DFT results

With r²SCAN+rVV10, we obtain for Ta(NMe2)5 adsorbed on chlorinated rutile TiO2(110), with 2.6 terminal Cl and 2.6 bridging Cl per nm² (coverage 0.87 per nm², intact) (remark: the gap nearly closes, so it's sensitive to the cell and method) a deformation energy of the surface of 0.47 eV, a deformation energy of the adsorbate of 0.45 eV, an interaction energy of the deformed adsorbate and surface of -2.28 eV and a nonlocal dispersion term of the adsorption energy of -0.91 eV. Calculations on an O atom (bonded to 3 Ga; 2.92 Å from the defect) (the higher in coupling of 2 such) at an O vacancy holding two H (charge +2; as one H on metal and a hydroxyl; the missing O was bonded to 1 In and 2 Ga; nearest metals Ga at 1.8 Å, In at 2.1 Å, Ga at 2.2 Å, In at 3.3 Å and Ga at 3.6 Å) in amorphous In-Ga mixed oxide with a molar In-to-Ga ratio of 1:2 with HSE06 on r²SCAN geometries (remark: such values missed their lab check; a learned potential made the glass; the structure isn't a minimum in HSE06) yield a quadrupole coupling C_Q of ¹⁷O of 6.67 MHz. Calculations on the reaction MoCl5 → MoCl4* + Cl* at a full inhibitor layer of diethyl sulfide (bound by Et2S → C2H5S* + C2H5*; 2.6 per nm²), less one molecule per cell, on bare Mo(110) (1.54 nm² cell, gas at 10 Pa) with transition-state theory on rev-vdW-DF2//r²SCAN+rVV10 (remark: not checked against measurements; an unconfirmed saddle; its electronic state is in doubt; the inhibitors move aside, over an unknown barrier; the reference layer relaxed to a lower form; with estimated vibrations) yield a log10 of the reverse rate constant in s⁻¹ (400 °C) of 10.6. With transition-state theory on rev-vdW-DF2//r²SCAN+rVV10, we obtain for the reaction N-SiH2I* + NH3 → N-SiH2(NH2)* + HI (co-reactant's ligand exchange; following N-H* + SiH2I2 → N-SiH2I* + HI; the grafted Si is bonded to one NH of the surface) on β-Si3N4(0001) with 6.0 NH2 and 6.0 NH per nm² (1.50 nm² cell) (remark: r2SCAN+rVV10 missed its lab check on barriers; the products lie above the transition state) a log10 of the rate of crossing the barrier in s⁻¹ (from the gas at 1 Torr, per free site, 100 °C) of -0.7, a log10 of the rate of crossing the barrier in s⁻¹ (from the gas at 1 Torr, per free site, 200 °C) of -0.1, a log10 of the rate of crossing the barrier in s⁻¹ (from the gas at 1 Torr, per free site, 300 °C) of 0.3, a log10 of the rate of crossing the barrier in s⁻¹ (from the gas at 1 Torr, per free site, 400 °C) of 0.6, a log10 of the rate constant of crossing the barrier in s⁻¹ (from the adsorbed state, 100 °C) of 5.6 and a log10 of the rate constant of crossing the barrier in s⁻¹ (from the adsorbed state, 200 °C) of 6.8. With PBE0-D3(BJ), we obtain for the gas-phase reaction AsH2(NMe2) → AsH2 + NMe2 (remark: not checked against measurements) a bond dissociation enthalpy at 298 K of 215.6 kJ/mol and a reaction entropy at 298 K and 1 bar of 172 J/(mol K). With PBEsol ΔSCF on r²SCAN+rVV10 geometries, we obtain for a surface O atom (bonded to Si, and to V of the adsorbate; 0.4 Å below the adsorbate-free surface's top heavy atom) beside the adsorbed product of the step O-H* + VO(OiPr)3 → O-VO(OiPr)2* + iPrOH on α-cristobalite SiO2(101) surface with 4.9 single silanol groups per nm² (at a coverage of 0.61/nm²) (remark: its lab check passed, but had no case like this; the product may have lower forms) a core-level O 1s binding energy (from the vacuum level of the adsorbate-free surface, calibrated to one measured line) of 537.17 eV and a core-level O 1s binding-energy shift (relative to the substrate's own line) of -0.77 eV. Calculations on the reaction Al(N(CH3)2)Cl* → Al(N(CH3)2)* + Cl* on Al-terminated θ-CuAl2(001) with harmonic transition-state theory on r²SCAN+rVV10//rev-vdW-DF2 (remark: the same calculation in rev-vdW-DF2 missed its lab check on barriers; the surface itself rearranges) yield a log10 of the forward rate constant in s⁻¹ (200 °C) of 3.9, a log10 of the forward rate constant in s⁻¹ (300 °C) of 5.4, a log10 of the forward rate constant in s⁻¹ (400 °C) of 6.5 and a log10 of the backward rate constant in s⁻¹ (300 °C, per site at unit coverages) of 10.4. Calculations on Br2 adsorbed on TiN(111) terminated by a NH monolayer that continues the N sublattice (coverage 1.08 per nm², reacted: split into Br (on Ti) and Br (unbound), 1 Br-Br bond opened) with r²SCAN+rVV10 (remark: an idealized termination) yield a net Bader charge on the adsorbate's original atoms of -1.23 e and a work function change on adsorption of 2.63 eV. With harmonic transition-state theory on RPBE//rev-vdW-DF2, we obtain for CH3CH2CH2CH(a) → CH3CH2CH2C(a) + H(a) on the Ru(10-15) facet a log10 of the forward rate constant in s⁻¹ (200 °C) of 13.0, a log10 of the forward rate constant in s⁻¹ (300 °C) of 13.1, a log10 of the forward rate constant in s⁻¹ (400 °C) of 13.1 and a log10 of the backward rate constant in s⁻¹ (300 °C, per site at unit coverages) of 8.0. Calculations on Ni2S6Ta9 (P-62m, hexagonal) (r2SCAN-relaxed structure) with r²SCAN + spin-orbit coupling + Boltzmann transport with a constant mean free path (remark: the same calculation in r2SCAN missed its lab check; so anisotropic that a polycrystal's value can lie far from the mean) yield an apparent carrier density from the size of the mean Hall coefficient at 295 K of 0.236 ×10²² cm⁻³ and a Hall mobility at 295 K per nm of mean free path of 4.82 cm²/(V s). Calculations on the P + Te system (two neutral atoms in free space) (lowest electronic state found, relative to the separated-atom limit) with scalar-relativistic CCSD(T) (remark: not checked against measurements) yield an interaction energy (0.45 Å apart) of 1938.2 eV, an interaction energy (0.5 Å apart) of 1447.3 eV, an interaction energy (0.6 Å apart) of 862.8 eV, an interaction energy (0.7 Å apart) of 522.0 eV, an interaction energy (0.8 Å apart) of 319.8 eV and an interaction energy (0.9 Å apart) of 203.7 eV. With r²SCAN+rVV10//rev-vdW-DF2, we obtain for SiH/t-MoSi2(112), Si-terminated surface (A = 1.24 nm²) (remark: not checked against measurements; lies above a mixture of thinner and denser layers in rev-vdW-DF2) a mean formation energy per adsorbate (2.4 per nm², against SiH4(g) and H2(g)) of -0.23 eV. With DFT-LDA, we obtain for monoclinic (P21/c) HfO2 with Ca on 3.12% of the cation sites and compensating vacancies on 1.56% of the O sites (clamped to the polar phase's (111) plane at +3% biaxial strain, in its own lowest orientation, one quasi-random Hf31CaO63 cell) (remark: not checked against measurements) an energy relative to the polar Pca21 film of -49.1 meV per formula unit. With LC-ωPBE-D3(BJ)/SMD//B3LYP-D4 with no outer waters, we obtain for the aqueous conversion of [Cu(C2H7O7P2)(H2O)4]⁺ (octahedral, doublet, ligand bound by 1 alcohol OH and 1 phosphoryl O, protonated at coordinated alcohol O and phosphoryl O ×3) to [Cu(C2H7O7P2)(H2O)4]⁺ (square pyramidal, doublet, ligand bound by 1 phosphoryl O, protonated at alcohol O and phosphoryl O ×3) (ligand, in any protonation state: 1-hydroxyethane-1,1-diphosphonate) (remark: not checked against measurements) a standard Gibbs energy change at 25 °C of 10.2 kJ/mol. Calculations on Zn on Ga's site next to interstitial H in InGaZnO4 (P2/m) (Ga and Zn ordered in rows, charge 0, atom: Zn with 5 O at 1.94 to 2.17 Å, part of the defect) with r²SCAN yield a Bader charge of Zn (ground state) of 1.33 e and a change in the Bader charge of Zn (from the perfect crystal) of 0.00 e. Calculations on gaseous WI2⁻ (sextet, anion of: tungsten diiodide) with ωB97X-D3(BJ) yield a W-I distance (center to ligand) of 2.699 Å and a I-W-I angle of 180 degrees.